Computed values

Task: estimate the HSE06 ΔSCF on r2SCAN geometries result for a defect pair of substitutional Ga and substitutional S (Ga_Si–S_Si) in diamond cubic Si (charge +1, atom: S with 3 Si at 2.36 Å and 1 Ga at 2.64 Å, part of the defect) (remark: such values missed their lab check, which had only other elements; one k-point can split like atoms by about 0.3 eV; less sure, as charge may have moved towards the hole).
Answer: S 2p core-level binding energy shift relative to substitutional S on the Si site in charge state 0 0.93 eV

Q: What does r2SCAN give for interstitial Cl in amorphous In-Zn oxide (In:Zn = 2:1) (charge -1, as a chloride ion, with Cl bonded to Zn at 2.41 Å, Zn at 2.56 Å, In at 2.70 Å, In at 2.72 Å, In at 2.97 Å) (remark: a learned potential made the glass)?
A: The highest harmonic vibrational frequency of the defect atoms (host fixed) is 251 cm-1 and the Bader charge of that Cl is -0.68 e.

Task: estimate the rev-vdW-DF2 result for substitutional Br on one Si site 4.5 Å below the Si-terminated IrSi(011) surface (unit cell with b < a < c) (remark: a whole plane shifted sideways, so it may depend on the slab's size).
Answer: vertical position of Br above the clean surface's outermost atoms -4.40 angstrom, off-site displacement of Br 0.36 angstrom, distance from the bromine atom to its nearest iridium neighbor 2.55 angstrom, distance from the bromine atom to its nearest silicon neighbor 3.00 angstrom, q_Bader(Br) -0.10 e and max. host atom displacement 0.58 angstrom

Q: What does HSE06-D3(BJ)//r2SCAN+rVV10 give for the reaction N-H* + SiH2I2 → N-SiH2I* + HI on a-Si3N4 surface bearing 4.3 NH2 groups and 4.3 NH groups per nm² (in-plane cell area 1.16 nm²) (remark: r2SCAN+rVV10 missed its lab check on barriers; its edge-sharing tetrahedra may be unusually reactive; one patch of a glass that a learned potential made; the adsorbed molecule has a nearly broken bond; the slab has a lower form)?
A: The barrier height measured from the adsorbed state is 0.44 eV.

Q: What does r2SCAN give for interstitial Ta (Ta_i) in CoSi2 (space group Fm-3m)?
A: The Ta Bader charge is 1.10 e, the μ(Ta) is 0.0 μB, the Ω_rel is 17.2 Å^3, the minimum Ta-Si distance is 2.52 angstrom and the minimum Ta-Co distance is 2.63 angstrom.

Q: What does PBEsol on rescaled r2SCAN geometries give for O trapped at a vacancy in Ru (space group P6_3/mmc) (vacancies in thermal equilibrium, O2 partial pressure of 1 bar, neglecting compound formation) (remark: not checked against measurements)?
A: The log₁₀ solubility of O (O/host atomic ratio) at 100 °C is -25.5, the log₁₀ solubility of O (O/host atomic ratio) at 400 °C is -16.1 and the log₁₀ solubility of O (O/host atomic ratio) at 800 °C is -11.7.

Task: estimate the DD-PBE0 on HSE06 geometries result for B on Ge's site next to a vacancy of Si in zinc-blende SiGe (space group F-43m) (an ordered alloy, charge 0, spin 1/2, about Cs symmetry, nucleus: Ge with 3 Si at 2.39 to 2.40 Å, with the most spin).
Answer: spin density integrated over the atom's Voronoi cell 0.378 electrons

Task: estimate the optB88-vdW//rev-vdW-DF2 result for the reaction CHCHCO* + O* → CCHCO* + OH* on Co(0001) (remark: not checked against measurements).
Answer: reaction energy for separately adsorbed reactants and products 0.35 eV

Task: estimate the r2SCAN result for a Zn atom (bonded to 4 O; to 5 O without the defect; 2.61 Å from the defect) at an O vacancy holding one H (charge +1; as H on metal; the missing O was bonded to 1 In, 1 Ga and 2 Zn; nearest metals Ga at 1.9 Å, Zn at 2.0 Å, In at 2.5 Å, Zn at 2.6 Å and Zn at 3.3 Å) in amorphous indium gallium zinc oxide with an atomic ratio of In:Ga:Zn = 1:1:4 (remark: not checked against measurements; a learned potential made the glass; without the cell's charged background, about 0.2 eV higher per unit of positive charge; with the core hole its sign may differ).
Answer: initial-state contribution to the Zn 1s binding energy shift from the average over Zn atoms in the defect-free film 0.14 eV and initial-state contribution to the Zn 1s binding energy shift, referenced to the same atom with no defect present 0.27 eV

Task: estimate the r2SCAN+rVV10 result for H replacing Te (H_Te) in monoclinic As2Te3 (Wyckoff letter i, multiplicity 4, bonded to 3 As, mean bond length 2.80 Å).
Answer: nearest-neighbour H–As distance, charge state +1 1.55 angstrom, displacement of H from the lattice site in charge state +1 1.24 angstrom, nearest-neighbour H–As distance, charge state -1 1.54 angstrom and displacement of H from the lattice site in charge state -1 1.26 angstrom

Q: What does HSE06 give for an O vacancy near the interface of SiO2 on Si3N4 (4.1 Å into the amorphous SiO2 from interface 2, at a site bonded to 2 Si) (remark: one site in one model; a metastable level; this method missed its lab check)?
A: The ε(+1/0) − E_VBM, a-Si3N4 is 1.98 eV, the E_CBM(a-Si3N4) − ε(+1/0) is 2.47 eV, the ε(+1/0) − E_VBM, a-SiO2 is 4.33 eV and the E_CBM(a-SiO2) − ε(+1/0) is 3.14 eV.

Q: What does a collision-limit estimate on ωB97M-V//PBE0-D3(BJ) give for the gas-phase reaction RhCp(CO)(PEt3) → RhCp(CO) + PEt3 (remark: not checked against measurements; a ground state's spin is unsure)?
A: The upper-limit estimate of log10(k_∞ / s⁻¹) at T = 200 °C is -7.9, the upper-limit estimate of log10(k_∞ / s⁻¹) at T = 300 °C is -3.0 and the upper-limit estimate of log10(k_∞ / s⁻¹) at T = 400 °C is 0.4.